DFT results

Task: estimate the r2SCAN+rVV10 result for an O atom (bonded to 3 Al of the surface) of reacted W(CO)6 (split into C6O5W (on Al and N) and O (on Al)) on clean (101̄0) surface of AlN (coverage 1.08 per nm²) (remark: other products may be lower).
Answer: closest O–Al contact distance to the surface 1.79 Å, d_max(O–Al_surf) 1.83 Å and height along the surface normal, measured from the adsorbate-free slab's topmost heavy atom -0.2 Å